Formula & Symmetry & System & Functional & Calculated band gap Eg [eV] & experiment \\
\hline
Co₈P₈Se₃Te₅ & P1 & -2% biaxial strain parallel to (001) & GW (G0W0 from PBEsol) & 1.0 & - \\
Cd₆MgS₈Zn & P4̄2m & - & HSE06 hybrid DFT & 2.5 & - \\
Pt₂Se₈SnZr & P1 & -1% biaxial strain parallel to (001) & GW (G0W0 from r2SCAN) & 1.1 & - \\
Nb₃Ru₂Si₄Ta & Cm & - & GAM & 0.0 & - \\
CdSSnTe & P1 & - & HSE06 hybrid DFT & 0.0 & - \\
Bi2SbGaSe6 & R3m & - & r2SCAN+D3(BJ)-ATM & 0.4 & - \\
CoGa₂Zr & Cmcm & - & HSE06 hybrid DFT & 0.0 & - \\
CuCo3Ni2 & Amm2 & - & HSE06 hybrid DFT & 0.0 & - \\
B2 CoSi & - & -1.5% biaxial strain parallel to (001) & GW (G0W0 from PBEsol) & 0.0 & - \\
AgS₂Sb & Pnma & - & GW (G0W0 from PBE) & 1.9 & AgS2Sb (phase not stated): band gap = 1.72 eV \\
CdPb₃S₂Se₂ & R3m & - & HSE06 hybrid DFT & 1.0 & - \\
Co₂Fe₅Pd₃ & P2/m & - & HSE06 hybrid DFT & 0.0 & - \\